Computed values

Crystal & Symmetry & System & Method & Remark & Result & observed \\
\hline
Ba1 La1 O6 Ti2 & Fm$\bar{3}$m & - & GGA-PBEsol & doubtful: it includes the strain energy of another functional's geometry & formation enthalpy -3.29 eV/atom & - \\
4H-silicon carbide & - & -1% uniaxial strain along [0001] & PBE+D3(BJ) & - & computed E$_{gap}$ 2.28 eV & unstrained SiC (4H, P63mc): band gap 3.26 eV (indirect) \\
ordered LiTa$_{0.5}$Nb$_{0.5}$O$_3$ & R$\bar{3}$ & - & GGA-PBEsol & - & formation enthalpy -2.70 eV/atom & - \\
Al1 As3 In6 P4 & R3m & +0.5% uniaxial strain along [0001] & LDA & - & elastic strain energy 0.220 meV per atom; uniaxial stress (tension positive) 0.545 GPa & - \\
Al1 As4 B1 Ga2 & P3m1 & - & PET-OMAD-S (machine-learned potential) & - & formation enthalpy -0.11 eV/atom & - \\
Co4 Mo1 Ta1 & F$\bar{4}$3m & - & r²SCAN & - & V/N 12.1 Å³ per atom & - \\
ordered Zr$_{0.4}$Ti$_{0.6}$N & R$\bar{3}$m & -1% biaxial strain in the (0001) plane & GGA-PBE & - & average DOS within approximately ±0.2 eV of the Fermi level 0.407 states/eV per atom; elastic strain energy 3.120 meV per atom; mean in-plane stress (negative in compression) -4.539 GPa & - \\
Co1 Ge4 Ni2 Pd1 & Pm & -1.2% biaxial strain in the (001) plane & GGA-PBEsol & - & average DOS within approximately ±0.2 eV of the Fermi level 0.331 states/eV per atom; elastic strain energy 2.953 meV per atom; mean in-plane stress (negative in compression) -2.853 GPa & - \\